Relaxed structures from a DFT study of an adatom of Sn on free-standing monolayer 1T-HfS2

They can include metastable forms and reference structures, such as a clean host or a free molecule. Learned potentials proposed many of the starting structures, and made any amorphous part.

A slab (Hf36S72Sn, charge -2), relaxed in r2SCAN+rVV10:
109
Lattice="21.7999 0 0 -10.8999 18.8793 0 0 0 19" pbc="T T F"
S 1.845 1.059 7.249
S 10.906 16.754 7.246
S 5.481 1.074 7.343
S 16.327 1.069 7.335
S 19.955 1.065 7.269
S -0.001 4.185 7.325
S 3.671 4.209 7.332
S 18.139 4.207 7.334
S 9.091 13.595 7.332
S 12.712 13.595 7.342
S -7.28 16.791 7.327
S 7.277 16.789 7.325
S 9.091 1.06 7.376
S 12.716 1.06 7.382
S 7.278 4.201 7.386
S 10.904 4.201 7.397
S 14.528 4.199 7.387
S -1.819 7.336 7.363
S 1.823 7.337 7.366
S 5.466 7.339 7.378
S 9.092 7.337 7.401
S 12.715 7.336 7.397
S 16.341 7.337 7.382
S -3.636 10.483 7.373
S 0.002 10.485 7.369
S 3.641 10.484 7.372
S 7.277 10.476 7.376
S 10.902 10.476 7.385
S 14.528 10.476 7.375
S -5.454 13.634 7.362
S -1.815 13.635 7.37
S 1.821 13.635 7.368
S 5.458 13.632 7.365
S -3.634 16.786 7.361
S 0.003 16.787 7.372
S 3.638 16.787 7.361
Hf 0.004 -0.002 8.559
Hf 3.677 0.037 8.728
Hf 18.128 0.033 8.736
Hf 1.869 3.16 8.722
Hf 19.937 3.164 8.736
Hf 9.098 15.681 8.719
Hf 12.707 15.677 8.726
Hf 7.277 -0.002 8.811
Hf 10.904 0.003 8.819
Hf 14.533 0.001 8.812
Hf 9.088 3.146 8.836
Hf 12.721 3.145 8.835
Hf 16.346 3.149 8.822
Hf 5.461 3.153 8.822
Hf -3.634 6.293 8.812
Hf 0.004 6.266 8.795
Hf 3.637 6.294 8.809
Hf 7.272 6.292 8.834
Hf 10.905 6.29 8.846
Hf 14.537 6.291 8.835
Hf -1.815 9.429 8.809
Hf 1.82 9.432 8.809
Hf 5.457 9.436 8.82
Hf 9.087 9.435 8.834
Hf 12.72 9.435 8.836
Hf 16.35 9.435 8.82
Hf -7.259 12.579 8.81
Hf -3.635 12.587 8.808
Hf 0.003 12.585 8.813
Hf 3.642 12.588 8.808
Hf 7.267 12.582 8.808
Hf 10.901 12.573 8.821
Hf -5.467 15.743 8.796
Hf -1.818 15.735 8.808
Hf 1.827 15.737 8.808
Hf 5.475 15.742 8.794
S 0.009 2.09 10.2
S 3.613 2.083 10.233
S 18.196 2.081 10.237
S -1.81 5.216 10.228
S 1.821 5.21 10.229
S 0.005 8.371 10.243
S -1.815 11.536 10.248
S 1.822 11.535 10.246
S -7.289 14.697 10.23
S -3.645 14.691 10.242
S 0.003 14.684 10.248
S 3.654 14.69 10.242
S 7.299 14.697 10.229
S 10.903 14.709 10.232
S -9.081 17.828 10.196
S -5.472 17.843 10.23
S 5.477 17.839 10.228
S 9.094 17.825 10.199
S 7.261 2.087 10.267
S 10.904 2.086 10.276
S 14.547 2.088 10.271
S 5.441 5.238 10.263
S 9.082 5.239 10.286
S 12.726 5.239 10.282
S 16.365 5.237 10.271
S -3.623 8.386 10.262
S 3.629 8.385 10.259
S 7.264 8.393 10.277
S 10.904 8.395 10.287
S 14.545 8.393 10.277
S -5.444 11.544 10.255
S 5.453 11.544 10.258
S 9.084 11.548 10.262
S 12.723 11.548 10.266
S -1.818 17.822 10.255
S 1.826 17.824 10.261
Sn -10.897 18.877 11.754

A slab (Hf36S72Sn, charge -2, net moment 2 μB), relaxed in r2SCAN+rVV10:
109
Lattice="21.7999 0 0 -10.8999 18.8793 0 0 0 19" pbc="T T F"
S 1.848 1.067 7.246
S 19.954 1.067 7.245
S 10.9 16.747 7.245
S 5.48 1.072 7.334
S 16.321 1.072 7.332
S 0.001 4.185 7.322
S 3.669 4.21 7.333
S 18.133 4.209 7.332
S 9.089 13.599 7.332
S 12.712 13.599 7.333
S -7.275 16.788 7.324
S 7.277 16.787 7.321
S 9.088 1.061 7.377
S 12.713 1.061 7.376
S 7.276 4.201 7.383
S 10.9 4.202 7.395
S 14.525 4.201 7.381
S -1.82 7.338 7.362
S 1.822 7.338 7.363
S 5.463 7.34 7.377
S 9.089 7.339 7.395
S 12.712 7.339 7.395
S 16.338 7.34 7.376
S -3.638 10.486 7.371
S 0.001 10.487 7.37
S 3.64 10.485 7.371
S 7.275 10.479 7.376
S 10.901 10.479 7.382
S 14.526 10.48 7.377
S -5.455 13.634 7.364
S -1.818 13.636 7.371
S 1.819 13.636 7.37
S 5.456 13.633 7.362
S -3.635 16.788 7.364
S 0 16.789 7.371
S 3.635 16.788 7.362
Hf 0.001 0.001 8.538
Hf 3.673 0.037 8.726
Hf 18.129 0.036 8.724
Hf 1.868 3.163 8.725
Hf 19.933 3.162 8.725
Hf 9.096 15.681 8.724
Hf 12.705 15.682 8.725
Hf 7.27 0.002 8.809
Hf 10.901 0.005 8.819
Hf 14.531 0.001 8.808
Hf 9.084 3.148 8.831
Hf 12.718 3.148 8.83
Hf 5.458 3.151 8.82
Hf 16.344 3.151 8.818
Hf -3.635 6.295 8.808
Hf 0.001 6.268 8.793
Hf 3.636 6.295 8.809
Hf 7.268 6.293 8.831
Hf 10.901 6.293 8.84
Hf 14.533 6.293 8.83
Hf -1.817 9.432 8.809
Hf 1.818 9.433 8.809
Hf 5.454 9.438 8.819
Hf 9.085 9.44 8.831
Hf 12.717 9.439 8.83
Hf 16.347 9.438 8.818
Hf -7.266 12.584 8.809
Hf -3.639 12.59 8.809
Hf 0.001 12.586 8.814
Hf 3.641 12.59 8.808
Hf 7.267 12.584 8.808
Hf 10.9 12.578 8.819
Hf -5.471 15.746 8.795
Hf -1.822 15.738 8.809
Hf 1.824 15.737 8.808
Hf 5.472 15.746 8.792
S 0.001 2.083 10.19
S 3.608 2.084 10.232
S 18.193 2.083 10.23
S -1.816 5.213 10.226
S 1.817 5.214 10.227
S 0.001 8.372 10.243
S -1.818 11.537 10.248
S 1.819 11.537 10.248
S -7.293 14.7 10.227
S -3.649 14.694 10.244
S 0.001 14.686 10.247
S 3.651 14.694 10.243
S 7.294 14.7 10.225
S 10.9 14.714 10.231
S -9.096 17.839 10.19
S -5.477 17.846 10.228
S 5.478 17.846 10.225
S 9.096 17.838 10.188
S 7.258 2.09 10.265
S 10.901 2.091 10.274
S 14.544 2.09 10.263
S 5.439 5.24 10.264
S 9.079 5.242 10.28
S 12.723 5.242 10.28
S 16.362 5.24 10.263
S -3.626 8.387 10.256
S 3.627 8.387 10.257
S 7.261 8.395 10.274
S 10.901 8.397 10.28
S 14.54 8.395 10.274
S -5.45 11.545 10.256
S 5.451 11.546 10.256
S 9.082 11.55 10.263
S 12.719 11.55 10.264
S -1.823 17.827 10.257
S 1.825 17.827 10.256
Sn -0.002 0 11.755

A slab (Hf36S72Sn, charge -2), relaxed in r2SCAN+rVV10:
109
Lattice="21.7999 0 0 -10.8999 18.8793 0 0 0 19" pbc="T T F"
S 1.846 1.072 7.284
S 16.318 1.072 7.284
S 19.982 1.05 7.279
S 0.032 4.213 7.284
S 3.677 4.223 7.333
S 14.487 4.223 7.334
S 18.131 4.212 7.284
S -1.818 7.349 7.342
S 9.082 13.584 7.333
S 7.268 16.746 7.283
S 10.895 16.746 7.283
S -7.263 16.78 7.342
S 3.627 16.78 7.341
S 5.465 1.065 7.372
S 9.082 1.06 7.376
S 12.699 1.065 7.372
S 7.271 4.209 7.387
S 10.892 4.208 7.387
S 5.462 7.343 7.388
S 9.082 7.343 7.414
S 12.702 7.343 7.387
S 16.328 7.35 7.372
S 1.836 7.35 7.372
S -3.638 10.492 7.37
S 0.002 10.491 7.37
S 3.641 10.485 7.376
S 7.272 10.478 7.387
S 10.891 10.478 7.387
S 14.523 10.485 7.375
S -5.452 13.633 7.37
S -1.818 13.636 7.386
S 1.816 13.632 7.37
S 5.453 13.615 7.372
S 12.711 13.615 7.371
S -3.631 16.785 7.37
S -0.005 16.785 7.37
Hf -1.818 3.209 8.618
Hf -10.849 18.85 8.618
Hf 7.212 18.85 8.618
Hf 1.913 3.204 8.712
Hf 16.251 3.204 8.713
Hf 9.081 15.621 8.712
Hf 3.65 0.002 8.781
Hf 7.271 -0.001 8.815
Hf 10.893 -0.001 8.815
Hf 14.513 0.002 8.781
Hf 5.481 3.147 8.833
Hf 12.683 3.147 8.833
Hf 9.082 3.151 8.836
Hf -3.644 6.31 8.781
Hf 0.008 6.31 8.781
Hf 3.647 6.323 8.833
Hf 14.516 6.323 8.833
Hf -5.452 9.446 8.815
Hf -1.818 9.44 8.807
Hf 1.816 9.447 8.815
Hf 5.451 9.439 8.836
Hf 12.712 9.439 8.836
Hf -7.264 12.584 8.814
Hf -3.635 12.588 8.823
Hf -0.002 12.588 8.823
Hf 3.627 12.584 8.815
Hf 7.248 12.56 8.832
Hf 10.915 12.56 8.832
Hf -9.076 15.718 8.78
Hf -5.453 15.735 8.807
Hf -1.818 15.734 8.823
Hf 1.817 15.735 8.807
Hf 5.44 15.718 8.78
Hf 7.271 6.298 8.852
Hf 10.893 6.297 8.851
Hf 9.082 9.434 8.851
S -0.03 2.083 10.19
S 3.602 2.104 10.23
S 14.561 2.104 10.231
S 18.195 2.082 10.191
S -1.818 5.195 10.178
S 1.805 5.217 10.23
S 16.358 5.217 10.23
S 7.285 14.708 10.23
S 10.879 14.708 10.23
S -9.128 17.857 10.178
S 5.492 17.856 10.178
S 9.082 17.864 10.189
S 7.261 2.088 10.282
S 10.903 2.088 10.282
S 5.44 5.24 10.272
S 9.082 5.238 10.297
S 12.724 5.24 10.272
S -3.631 8.371 10.253
S -0.005 8.371 10.253
S 3.62 8.393 10.282
S 7.259 8.396 10.298
S 10.905 8.396 10.297
S 14.543 8.393 10.281
S -5.451 11.539 10.258
S -1.818 11.531 10.263
S 1.814 11.539 10.258
S 5.442 11.548 10.282
S 9.082 11.549 10.271
S 12.722 11.548 10.281
S -7.285 14.699 10.253
S -3.641 14.689 10.263
S 0.005 14.689 10.263
S 3.649 14.699 10.253
S -5.471 17.839 10.253
S -1.818 17.83 10.258
S 1.835 17.839 10.253
Sn 19.983 1.05 11.721

A slab (Hf36S72Sn), relaxed in HSE06:
109
Lattice="21.8967 0 0 -10.9484 18.9631 0 0 0 19" pbc="T T F"
S 1.8 1.041 7.276
S 20.101 1.038 7.269
S 5.482 1.074 7.28
S 9.122 1.063 7.278
S 12.773 1.062 7.274
S 16.415 1.072 7.27
S 0.004 4.191 7.258
S 3.672 4.214 7.283
S 7.296 4.215 7.298
S 10.947 4.22 7.292
S 14.601 4.213 7.288
S 18.229 4.213 7.272
S -1.822 7.364 7.268
S 1.827 7.364 7.275
S 5.482 7.371 7.288
S 9.126 7.373 7.298
S 12.768 7.373 7.292
S 16.416 7.371 7.275
S -3.653 10.533 7.262
S 0.002 10.531 7.261
S 3.655 10.531 7.27
S 7.306 10.531 7.287
S 10.947 10.538 7.298
S 14.589 10.532 7.279
S -5.484 13.702 7.269
S -1.827 13.697 7.258
S 1.83 13.696 7.259
S 5.485 13.699 7.273
S 9.135 13.677 7.281
S 12.76 13.679 7.279
S -7.322 16.87 7.261
S -3.66 16.862 7.268
S 0 16.86 7.26
S 3.66 16.859 7.266
S 7.321 16.865 7.257
S 10.948 16.884 7.276
Hf 0.001 0 8.719
Hf 3.67 0.028 8.672
Hf 10.949 0 8.699
Hf 18.229 0.027 8.663
Hf 1.86 3.166 8.673
Hf 5.486 3.167 8.744
Hf 9.128 3.159 8.724
Hf 12.772 3.159 8.718
Hf 16.415 3.165 8.734
Hf 20.04 3.163 8.664
Hf -3.644 6.326 8.706
Hf 0 6.303 8.711
Hf 3.646 6.328 8.719
Hf 7.3 6.324 8.73
Hf 10.949 6.321 8.734
Hf 14.599 6.324 8.719
Hf -5.473 9.481 8.701
Hf -1.824 9.479 8.693
Hf 1.823 9.479 8.698
Hf 5.474 9.482 8.711
Hf 9.122 9.479 8.73
Hf 12.777 9.479 8.724
Hf -7.291 12.643 8.712
Hf -3.651 12.644 8.692
Hf 0 12.642 8.69
Hf 3.651 12.645 8.697
Hf 7.292 12.642 8.717
Hf 10.949 12.629 8.744
Hf -5.49 15.812 8.708
Hf -1.827 15.803 8.691
Hf 1.828 15.803 8.691
Hf 5.49 15.812 8.709
Hf 9.137 15.77 8.671
Hf 12.76 15.771 8.671
Hf -3.646 18.957 8.711
Hf 3.648 18.956 8.704
S 14.598 2.099 10.15
S -1.831 5.262 10.132
S 1.828 5.264 10.139
S -3.644 8.432 10.135
S -0.002 8.424 10.13
S 3.643 8.434 10.145
S -5.465 11.59 10.136
S -1.824 11.59 10.123
S 1.822 11.591 10.127
S 5.466 11.592 10.144
S -7.303 14.747 10.135
S 0 14.749 10.122
S 7.304 14.749 10.138
S -3.652 14.751 10.126
S 3.653 14.754 10.128
S -5.474 17.915 10.135
S -1.821 17.902 10.135
S 1.824 17.903 10.132
S 5.475 17.918 10.13
S 3.638 2.1 10.165
S 7.302 2.099 10.158
S 10.951 2.098 10.15
S 18.26 2.1 10.156
S -0.003 2.201 10.198
S 5.469 5.272 10.163
S 9.124 5.264 10.162
S 12.778 5.264 10.157
S 16.429 5.271 10.151
S 7.293 8.432 10.161
S 10.951 8.43 10.163
S 14.607 8.431 10.152
S 9.118 11.591 10.162
S 12.782 11.591 10.158
S 10.949 14.764 10.165
S -9.041 17.862 10.202
S 9.04 17.865 10.197
Sn -0.002 0 11.743

A slab (Hf36S72Sn, charge -1, net moment 1 μB), relaxed in HSE06:
109
Lattice="21.8967 0 0 -10.9484 18.9631 0 0 0 19" pbc="T T F"
S 1.807 1.047 7.28
S 20.099 1.039 7.258
S 5.48 1.068 7.276
S 9.124 1.064 7.296
S 12.774 1.063 7.294
S 16.416 1.074 7.291
S 0.003 4.19 7.272
S 3.669 4.209 7.287
S 7.299 4.213 7.313
S 10.948 4.219 7.314
S 14.599 4.214 7.313
S 18.227 4.211 7.291
S -1.824 7.363 7.283
S 1.827 7.362 7.281
S 5.483 7.369 7.297
S 9.128 7.373 7.312
S 12.769 7.373 7.314
S 16.415 7.369 7.294
S -3.654 10.532 7.278
S 0.002 10.53 7.273
S 3.657 10.532 7.281
S 7.309 10.531 7.297
S 10.95 10.536 7.313
S 14.589 10.531 7.296
S -5.483 13.699 7.279
S -1.827 13.697 7.27
S 1.831 13.697 7.273
S 5.487 13.701 7.282
S 9.138 13.682 7.288
S 12.764 13.683 7.277
S -7.311 16.864 7.266
S -3.657 16.863 7.279
S 0.002 16.862 7.278
S 3.661 16.862 7.283
S 7.322 16.866 7.273
S 10.945 16.876 7.279
Hf 0 0.001 8.72
Hf 3.656 0.022 8.686
Hf 7.288 -0.001 8.723
Hf 10.947 0.003 8.72
Hf 18.244 0.029 8.682
Hf 1.856 3.159 8.693
Hf 9.12 3.16 8.741
Hf 12.772 3.161 8.743
Hf 20.046 3.15 8.681
Hf -3.641 6.319 8.727
Hf 0.001 6.296 8.723
Hf 3.648 6.317 8.73
Hf 7.294 6.321 8.744
Hf 14.598 6.323 8.743
Hf -5.477 9.482 8.72
Hf -1.823 9.477 8.708
Hf 1.829 9.472 8.71
Hf 5.478 9.48 8.724
Hf 9.122 9.487 8.744
Hf 12.772 9.486 8.741
Hf -3.656 12.646 8.707
Hf 0.002 12.642 8.703
Hf 3.66 12.644 8.711
Hf 7.302 12.646 8.73
Hf -7.302 12.653 8.723
Hf -5.497 15.816 8.716
Hf -1.832 15.807 8.707
Hf 1.83 15.804 8.709
Hf 5.497 15.815 8.724
Hf 9.142 15.777 8.694
Hf 12.758 15.786 8.686
Hf 3.656 18.957 8.728
Hf 5.473 3.156 8.75
Hf 16.422 3.162 8.754
Hf 10.945 6.324 8.753
Hf 10.953 12.646 8.751
S -0.001 8.424 10.142
S -1.823 11.59 10.136
S 1.823 11.59 10.139
S 0 14.748 10.137
S -3.654 14.752 10.139
S 3.653 14.753 10.142
S -5.478 17.914 10.15
S 3.635 2.1 10.179
S 7.296 2.098 10.176
S 10.947 2.098 10.173
S 14.599 2.098 10.174
S 18.258 2.101 10.179
S -0.004 2.198 10.212
S -1.829 5.26 10.155
S 1.826 5.265 10.154
S 5.466 5.269 10.182
S 9.119 5.265 10.183
S 12.776 5.266 10.185
S 16.431 5.272 10.174
S -3.643 8.434 10.152
S 3.643 8.433 10.157
S 7.29 8.433 10.175
S 10.949 8.433 10.183
S 14.606 8.434 10.173
S -5.468 11.593 10.153
S 5.467 11.592 10.157
S 9.119 11.595 10.182
S 12.78 11.596 10.176
S -7.304 14.751 10.15
S 7.302 14.75 10.155
S 10.948 14.765 10.179
S -9.046 17.865 10.222
S -1.826 17.903 10.153
S 1.823 17.902 10.152
S 5.479 17.918 10.155
S 9.043 17.868 10.212
Sn -10.937 18.957 11.742

A slab (Hf36S72Sn, charge -2, net moment 2 μB), relaxed in HSE06:
109
Lattice="21.8967 0 0 -10.9484 18.9631 0 0 0 19" pbc="T T F"
S 1.813 1.047 7.253
S 20.082 1.048 7.258
S 5.475 1.065 7.275
S 9.122 1.06 7.293
S 12.777 1.06 7.296
S 16.422 1.066 7.282
S -0.002 4.197 7.274
S 3.66 4.208 7.275
S 7.295 4.212 7.306
S 10.949 4.216 7.305
S 14.603 4.212 7.309
S 18.236 4.209 7.281
S -1.825 7.363 7.288
S 1.824 7.363 7.285
S 5.479 7.369 7.293
S 9.126 7.374 7.304
S 12.773 7.374 7.304
S 16.42 7.369 7.296
S -3.653 10.532 7.286
S 0 10.53 7.282
S 3.654 10.533 7.286
S 7.307 10.535 7.296
S 10.949 10.54 7.308
S 14.592 10.534 7.294
S -5.484 13.701 7.286
S -1.828 13.697 7.281
S 1.83 13.698 7.283
S 5.485 13.703 7.29
S 9.134 13.689 7.281
S 12.764 13.689 7.279
S -7.313 16.863 7.272
S -3.66 16.861 7.284
S 0.001 16.861 7.286
S 3.661 16.862 7.291
S 7.314 16.865 7.278
S 10.948 16.868 7.257
Hf 0.001 0.001 8.698
Hf 3.639 0.025 8.695
Hf 7.277 0.002 8.726
Hf 10.948 0.006 8.724
Hf 14.619 0.003 8.734
Hf 18.257 0.026 8.702
Hf 1.841 3.139 8.696
Hf 5.453 3.148 8.741
Hf 20.056 3.14 8.7
Hf 9.115 3.157 8.733
Hf 12.783 3.158 8.736
Hf 16.443 3.15 8.748
Hf -0.001 6.282 8.727
Hf 3.641 6.301 8.726
Hf 7.292 6.315 8.734
Hf 10.949 6.321 8.739
Hf 14.606 6.316 8.736
Hf 18.255 6.302 8.732
Hf -1.828 9.468 8.721
Hf 1.826 9.468 8.717
Hf 5.479 9.478 8.724
Hf 9.126 9.491 8.736
Hf 12.773 9.491 8.735
Hf 16.418 9.479 8.726
Hf -3.663 12.646 8.719
Hf -0.001 12.642 8.714
Hf 3.663 12.647 8.72
Hf 7.312 12.659 8.732
Hf 10.95 12.665 8.745
Hf 14.586 12.659 8.729
Hf -5.508 15.822 8.725
Hf -1.836 15.811 8.716
Hf 1.836 15.812 8.721
Hf 5.509 15.823 8.732
Hf 9.151 15.799 8.701
Hf 12.747 15.8 8.699
S 0.001 8.421 10.149
S -1.824 11.589 10.148
S 1.824 11.588 10.147
S -0.001 14.749 10.147
S -3.656 14.753 10.148
S 3.636 2.099 10.185
S 7.293 2.1 10.174
S 10.947 2.101 10.169
S 14.602 2.101 10.181
S 18.262 2.1 10.191
S 0.001 2.175 10.223
S -1.826 5.258 10.166
S 1.827 5.257 10.162
S 5.466 5.266 10.175
S 9.12 5.266 10.175
S 12.776 5.266 10.178
S 16.43 5.268 10.18
S -3.646 8.429 10.162
S 3.645 8.428 10.157
S 7.293 8.431 10.169
S 10.949 8.431 10.177
S 14.603 8.431 10.171
S -5.471 11.592 10.16
S 5.471 11.591 10.16
S 9.121 11.595 10.179
S 12.777 11.596 10.178
S -7.307 14.753 10.163
S 3.655 14.752 10.152
S 7.309 14.752 10.167
S 10.949 14.765 10.189
S -9.063 17.875 10.222
S -5.482 17.916 10.161
S -1.827 17.905 10.156
S 1.825 17.906 10.161
S 5.482 17.916 10.168
S 9.066 17.876 10.224
Sn 0 -0.001 11.747

A slab (Hf36S72Sn, charge -2), relaxed in HSE06:
109
Lattice="21.8967 0 0 -10.9484 18.9631 0 0 0 19" pbc="T T F"
S 1.81 1.035 7.261
S 20.082 1.048 7.297
S 5.479 1.071 7.3
S 9.125 1.059 7.297
S 12.777 1.06 7.303
S 16.425 1.063 7.275
S -0.002 4.201 7.276
S 3.666 4.21 7.279
S 7.299 4.212 7.316
S 10.953 4.215 7.308
S 14.603 4.211 7.314
S 18.241 4.209 7.273
S -1.824 7.364 7.284
S 1.827 7.365 7.29
S 5.483 7.368 7.296
S 9.129 7.372 7.315
S 12.775 7.37 7.309
S 16.419 7.368 7.303
S -3.652 10.532 7.293
S 0.001 10.531 7.283
S 3.655 10.532 7.289
S 7.309 10.531 7.296
S 10.951 10.536 7.317
S 14.594 10.532 7.297
S -5.482 13.702 7.292
S -1.827 13.697 7.29
S 1.829 13.697 7.284
S 5.484 13.699 7.291
S 9.137 13.683 7.283
S 12.761 13.682 7.301
S -7.32 16.869 7.287
S -3.659 16.86 7.292
S 0.002 16.86 7.293
S 3.66 16.861 7.285
S 7.311 16.866 7.278
S 10.957 16.88 7.259
Hf 3.653 0.029 8.705
Hf 10.954 0.003 8.731
Hf 14.617 0.004 8.734
Hf 18.244 0.021 8.709
Hf 1.842 3.139 8.69
Hf 9.126 3.155 8.747
Hf 12.787 3.153 8.743
Hf 16.439 3.152 8.749
Hf 20.054 3.153 8.707
Hf 0.005 6.287 8.726
Hf 3.639 6.305 8.729
Hf 7.302 6.315 8.741
Hf 14.611 6.313 8.742
Hf 18.255 6.302 8.733
Hf -1.825 9.464 8.723
Hf 1.827 9.471 8.72
Hf 5.481 9.477 8.726
Hf 9.13 9.481 8.742
Hf 12.779 9.482 8.747
Hf 16.423 9.475 8.731
Hf -7.298 12.65 8.74
Hf -3.655 12.643 8.727
Hf 0.002 12.642 8.721
Hf 3.659 12.646 8.72
Hf 7.307 12.658 8.731
Hf -5.497 15.816 8.739
Hf -1.829 15.808 8.727
Hf 1.84 15.813 8.724
Hf 5.506 15.816 8.727
Hf 9.152 15.798 8.69
Hf 12.75 15.786 8.703
Hf -10.942 18.96 8.726
Hf -3.656 18.96 8.74
Hf 5.466 3.159 8.754
Hf 10.957 6.315 8.751
Hf 10.947 12.649 8.756
S 3.645 2.099 10.189
S 7.301 2.098 10.188
S 10.955 2.097 10.178
S 14.607 2.099 10.191
S 18.268 2.095 10.188
S 0.01 2.194 10.232
S -1.819 5.263 10.161
S 1.833 5.256 10.167
S 5.47 5.268 10.177
S 9.125 5.264 10.189
S 12.783 5.262 10.182
S 16.435 5.263 10.19
S -3.641 8.426 10.17
S 0.006 8.419 10.152
S 3.649 8.427 10.162
S 7.298 8.428 10.175
S 10.953 8.428 10.19
S 14.611 8.427 10.178
S -5.464 11.587 10.165
S -1.82 11.586 10.156
S 1.829 11.586 10.151
S 5.475 11.589 10.162
S 9.121 11.592 10.177
S 12.782 11.591 10.187
S -7.303 14.747 10.175
S -3.65 14.749 10.158
S 0.004 14.747 10.157
S 3.661 14.748 10.153
S 7.313 14.747 10.168
S 10.953 14.756 10.19
S -9.042 17.862 10.221
S -5.474 17.913 10.175
S -1.819 17.902 10.166
S 1.83 17.904 10.171
S 5.481 17.907 10.162
S 9.054 17.856 10.232
Sn 21.879 0.011 11.741

A slab (Hf36S72Sn, charge +2), relaxed in rev-vdW-DF2:
109
Lattice="21.7761 0 0 -10.888 18.8586 0 0 0 19" pbc="T T F"
S 1.878 1.085 7.18
S 19.899 1.084 7.18
S 10.888 16.691 7.178
S 5.496 1.091 7.312
S 16.281 1.09 7.312
S 0 4.168 7.304
S 3.692 4.215 7.312
S 18.085 4.214 7.312
S -1.829 7.325 7.318
S 1.83 7.326 7.319
S -3.645 10.468 7.325
S 0 10.473 7.305
S 3.645 10.467 7.325
S -5.458 13.612 7.317
S -1.818 13.622 7.305
S 1.818 13.622 7.305
S 5.458 13.612 7.317
S 9.084 13.554 7.309
S 12.692 13.554 7.309
S -7.279 16.776 7.302
S -3.629 16.781 7.318
S 0 16.782 7.326
S 3.629 16.78 7.317
S 7.279 16.775 7.302
S 9.081 1.072 7.364
S 12.694 1.072 7.364
S 7.281 4.204 7.386
S 10.887 4.203 7.403
S 14.494 4.204 7.385
S 5.468 7.329 7.364
S 9.083 7.328 7.403
S 12.692 7.328 7.402
S 16.308 7.329 7.363
S 7.275 10.458 7.363
S 10.888 10.45 7.384
S 14.501 10.458 7.363
Hf 0 -0.001 8.351
Hf 3.717 0.043 8.67
Hf 18.059 0.042 8.67
Hf 1.896 3.198 8.671
Hf 19.882 3.198 8.671
Hf 0.001 6.304 8.747
Hf 9.065 15.616 8.668
Hf 12.708 15.618 8.668
Hf -5.431 15.708 8.745
Hf 5.428 15.706 8.744
Hf 10.888 -0.001 8.8
Hf 9.089 3.149 8.85
Hf 12.689 3.149 8.849
Hf 5.494 3.172 8.829
Hf 16.283 3.171 8.827
Hf -3.642 6.321 8.795
Hf 3.643 6.321 8.797
Hf 7.272 6.296 8.85
Hf 14.506 6.296 8.849
Hf -5.443 9.43 8.798
Hf -1.811 9.439 8.754
Hf 1.811 9.438 8.754
Hf 5.443 9.429 8.8
Hf 9.072 9.412 8.849
Hf 12.706 9.412 8.848
Hf -7.236 12.544 8.794
Hf 7.235 12.542 8.794
Hf 10.888 12.513 8.825
Hf -3.621 12.572 8.754
Hf -0.001 12.573 8.752
Hf 3.619 12.571 8.754
Hf -1.81 15.709 8.754
Hf 1.808 15.708 8.754
Hf -3.593 18.853 8.796
Hf 3.592 18.852 8.795
Hf 10.889 6.286 8.873
S 0 2.019 10.095
S -9.139 17.849 10.093
S 9.14 17.849 10.093
S 3.593 2.074 10.181
S 18.183 2.075 10.181
S -1.805 5.2 10.189
S 1.805 5.2 10.19
S -3.611 8.388 10.237
S 0 8.369 10.204
S 3.611 8.388 10.238
S -5.431 11.538 10.237
S -1.812 11.527 10.205
S 1.812 11.527 10.205
S 5.43 11.538 10.237
S -7.288 14.696 10.187
S -3.641 14.674 10.204
S 0 14.664 10.205
S 3.641 14.674 10.203
S 7.288 14.695 10.187
S 10.888 14.71 10.178
S -5.483 17.822 10.189
S -1.819 17.792 10.238
S 1.819 17.792 10.238
S 5.482 17.821 10.188
S 7.249 2.078 10.271
S 10.888 2.075 10.286
S 14.527 2.079 10.27
S 5.424 5.239 10.271
S 9.066 5.235 10.308
S 12.71 5.235 10.307
S 16.351 5.239 10.27
S 7.241 8.393 10.285
S 10.888 8.39 10.307
S 14.535 8.393 10.284
S 9.064 11.542 10.269
S 12.712 11.542 10.269
Sn -0.001 0 11.822
